crystal	space group	method	result
monoclinic K2Zr(C2O4)3·2H2O	C2/c, no. 15	r²SCAN+rVV10	K 3p PDOS per atom integrated over occupied states 6.0; centroid of the occupied K 3p PDOS (E_VBM = 0) -10.53 eV; Zr 4d PDOS per atom integrated over occupied states 1.7; centroid of the occupied Zr 4d PDOS (E_VBM = 0) -4.44 eV; H 1s PDOS per atom integrated over occupied states 0.4; centroid of the occupied H 1s PDOS (E_VBM = 0) -6.31 eV
triclinic Sr5Pu5O18	P-1, no. 2	r²SCAN+U	Pu 6d PDOS per atom integrated over occupied states 1.5; centroid of the occupied Pu 6d PDOS (E_VBM = 0) -3.39 eV; Pu 5f PDOS per atom integrated over occupied states 4.7; centroid of the occupied Pu 5f PDOS (E_VBM = 0) -1.55 eV; O 2p PDOS per atom integrated over occupied states 4.7; centroid of the occupied O 2p PDOS (E_VBM = 0) -2.50 eV
tetragonal CrFeIr2	P4/mmm, no. 123	DFT-r2SCAN	Cr 3d PDOS per atom integrated over occupied states 4.9; barycentre of the filled part of the Cr 3d band referenced to the Fermi energy -2.19 eV; Fe 3d PDOS per atom integrated over occupied states 6.5; barycentre of the filled part of the Fe 3d band referenced to the Fermi energy -3.76 eV; Ir 5d PDOS per atom integrated over occupied states 8.0; barycentre of the filled part of the Ir 5d band referenced to the Fermi energy -3.41 eV
rhombohedral Mn3Ge2	R-3m, no. 166	DFT-r2SCAN	Mn 3d PDOS per atom integrated over occupied states 5.8; barycentre of the filled part of the Mn 3d band referenced to the Fermi energy -2.61 eV; Ge 4s PDOS per atom integrated over occupied states 1.5; barycentre of the filled part of the Ge 4s band referenced to the Fermi energy -8.99 eV; Ge 4p PDOS per atom integrated over occupied states 3.1; barycentre of the filled part of the Ge 4p band referenced to the Fermi energy -3.39 eV
monoclinic Cd3AsI2Cl	Pm, no. 6	r²SCAN+rVV10	I 5p PDOS per atom integrated over occupied states 5.6; centroid of the occupied I 5p PDOS (E_VBM = 0) -2.28 eV; Cl 3p PDOS per atom integrated over occupied states 5.7; centroid of the occupied Cl 3p PDOS (E_VBM = 0) -3.45 eV
tetragonal VMo8	I4/mmm, no. 139	DFT-r2SCAN	V 3d PDOS per atom integrated over occupied states 3.8; barycentre of the filled part of the V 3d band referenced to the Fermi energy -1.94 eV; Mo 4d PDOS per atom integrated over occupied states 5.2; barycentre of the filled part of the Mo 4d band referenced to the Fermi energy -2.85 eV
orthorhombic Ag2ZnF4	Pbam, no. 55	DFT-r2SCAN	Ag 4d PDOS per atom integrated over occupied states 9.9; centroid of the occupied Ag 4d PDOS (E_VBM = 0) -1.02 eV; Zn 3d PDOS per atom integrated over occupied states 10; centroid of the occupied Zn 3d PDOS (E_VBM = 0) -4.08 eV; F 2p PDOS per atom integrated over occupied states 5.7; centroid of the occupied F 2p PDOS (E_VBM = 0) -3.87 eV
cubic K4Pa3UO12	Im-3m, no. 229	DFT-r2SCAN	K 3p PDOS per atom integrated over occupied states 6.0; centroid of the occupied K 3p PDOS (E_VBM = 0) -13.82 eV; Pa 6d PDOS per atom integrated over occupied states 1.6; centroid of the occupied Pa 6d PDOS (E_VBM = 0) -4.56 eV; Pa 5f PDOS per atom integrated over occupied states 1.5; centroid of the occupied Pa 5f PDOS (E_VBM = 0) -3.39 eV
tetragonal Nb2B	I4/mcm, no. 140	DFT-r2SCAN	Nb 4d PDOS per atom integrated over occupied states 4.1; barycentre of the filled part of the Nb 4d band referenced to the Fermi energy -2.35 eV; B 2p PDOS per atom integrated over occupied states 2.5; barycentre of the filled part of the B 2p band referenced to the Fermi energy -2.93 eV
PbAu2S4	I41/a	DFT-r2SCAN	Pb 6s PDOS per atom integrated over occupied states 2.0; centroid of the occupied Pb 6s PDOS (E_VBM = 0) -6.77 eV; Pb 6p PDOS per atom integrated over occupied states 1.5; Au 5d PDOS per atom integrated over occupied states 9.1; centroid of the occupied Au 5d PDOS (E_VBM = 0) -4.75 eV; S 3p PDOS per atom integrated over occupied states 4.6
hexagonal Mo2Ga2C	P63/mmc, no. 194	DFT-r2SCAN	C 2p PDOS per atom integrated over occupied states 3.1; barycentre of the filled part of the C 2p band referenced to the Fermi energy -5.60 eV
monoclinic CsPu3F10	C2/m, no. 12	r²SCAN+U	F 2p PDOS per atom integrated over occupied states 5.5; centroid of the occupied F 2p PDOS (E_VBM = 0) -5.43 eV
orthorhombic Ca3IrCu	Pmmn, no. 59	DFT-r2SCAN	Ir 5d PDOS per atom integrated over occupied states 8.8; barycentre of the filled part of the Ir 5d band referenced to the Fermi energy -1.94 eV; Cu 3d PDOS per atom integrated over occupied states 9.8; barycentre of the filled part of the Cu 3d band referenced to the Fermi energy -2.91 eV
orthorhombic CaTi2O5	Pbam, no. 55	DFT-r2SCAN	Ti 3d PDOS per atom integrated over occupied states 2.0; centroid of the occupied Ti 3d PDOS (E_VBM = 0) -2.93 eV; O 2p PDOS per atom integrated over occupied states 5.0; centroid of the occupied O 2p PDOS (E_VBM = 0) -2.02 eV
orthorhombic Sr2Cu5Al5	Amm2, no. 38	DFT-r2SCAN	Cu 3d PDOS per atom integrated over occupied states 9.8; barycentre of the filled part of the Cu 3d band referenced to the Fermi energy -3.36 eV; Al 3p PDOS per atom integrated over occupied states 2.8; barycentre of the filled part of the Al 3p band referenced to the Fermi energy -3.14 eV
tetragonal CoPdGa2	P4/mmm, no. 123	DFT-r2SCAN	Co 3d PDOS per atom integrated over occupied states 8.0; barycentre of the filled part of the Co 3d band referenced to the Fermi energy -2.03 eV; Pd 4d PDOS per atom integrated over occupied states 9.3; barycentre of the filled part of the Pd 4d band referenced to the Fermi energy -3.85 eV; Ga 4s PDOS per atom integrated over occupied states 1.0; barycentre of the filled part of the Ga 4s band referenced to the Fermi energy -7.90 eV
TlGeBr3	Pnma	r²SCAN+rVV10	Tl 6s PDOS per atom integrated over occupied states 2.0; centroid of the occupied Tl 6s PDOS (E_VBM = 0) -3.92 eV; Tl 6p PDOS per atom integrated over occupied states 0.8; Ge 4s PDOS per atom integrated over occupied states 2.0; centroid of the occupied Ge 4s PDOS (E_VBM = 0) -6.10 eV; Ge 4p PDOS per atom integrated over occupied states 1.6
orthorhombic Y6Zn5Ga	Cmmm, no. 65	DFT-r2SCAN	Ga 4p PDOS per atom integrated over occupied states 2.7; barycentre of the filled part of the Ga 4p band referenced to the Fermi energy -1.77 eV
monoclinic LuAgW2O8	C2/m, no. 12	DFT-r2SCAN	Ag 4d PDOS per atom integrated over occupied states 9.9; centroid of the occupied Ag 4d PDOS (E_VBM = 0) -1.12 eV; Lu 5d PDOS per atom integrated over occupied states 1.1; centroid of the occupied Lu 5d PDOS (E_VBM = 0) -3.81 eV; Lu 4f PDOS per atom integrated over occupied states 14; centroid of the occupied Lu 4f PDOS (E_VBM = 0) -2.35 eV
cubic U4PdGa12	Im-3m, no. 229	DFT-r2SCAN	U 6d PDOS per atom integrated over occupied states 3.0; barycentre of the filled part of the U 6d band referenced to the Fermi energy -3.13 eV; U 5f PDOS per atom integrated over occupied states 2.9; barycentre of the filled part of the U 5f band referenced to the Fermi energy -0.92 eV; Pd 4d PDOS per atom integrated over occupied states 9.2; barycentre of the filled part of the Pd 4d band referenced to the Fermi energy -3.91 eV
NH4Zr2(PO4)3	R3c	DFT-r2SCAN	P 3p PDOS per atom integrated over occupied states 1.0; centroid of the occupied P 3p PDOS (E_VBM = 0) -4.97 eV; O 2p PDOS per atom integrated over occupied states 5.0; centroid of the occupied O 2p PDOS (E_VBM = 0) -2.63 eV
Nb2Ga3	P4/m	DFT-r2SCAN	Nb 4d PDOS per atom integrated over occupied states 4.4; barycentre of the filled part of the Nb 4d band referenced to the Fermi energy -2.57 eV; Ga 4s PDOS per atom integrated over occupied states 1.0; barycentre of the filled part of the Ga 4s band referenced to the Fermi energy -7.24 eV; Ga 4p PDOS per atom integrated over occupied states 2.1; barycentre of the filled part of the Ga 4p band referenced to the Fermi energy -3.91 eV
Fr2RbTaPo4	I-42m	r²SCAN+rVV10	Rb 4p PDOS per atom integrated over occupied states 6.0; centroid of the occupied Rb 4p PDOS (E_VBM = 0) -11.16 eV; Ta 5d PDOS per atom integrated over occupied states 3.7; centroid of the occupied Ta 5d PDOS (E_VBM = 0) -1.62 eV; Po 6p PDOS per atom integrated over occupied states 4.7; centroid of the occupied Po 6p PDOS (E_VBM = 0) -1.21 eV
hexagonal Y3RhAu2Zn3	P-62m, no. 189	DFT-r2SCAN	Y 4d PDOS per atom integrated over occupied states 2.3; barycentre of the filled part of the Y 4d band referenced to the Fermi energy -2.53 eV; Rh 4d PDOS per atom integrated over occupied states 8.7; barycentre of the filled part of the Rh 4d band referenced to the Fermi energy -2.36 eV; Au 5d PDOS per atom integrated over occupied states 9.6; barycentre of the filled part of the Au 5d band referenced to the Fermi energy -5.38 eV